DFT results

* YNi4Sb2 (yttrium nickel antimonide) (P4_2/mnm), (100) face, 11.1 Å thick layer: HSE06 (remark: doubtful: it includes the strain energy of another functional's geometry) surface energy 1.22 J/m2
* GeS2(100) surface (Fdd2), 6.4 Å thick layer: N12-SX ionization energy 6.04 eV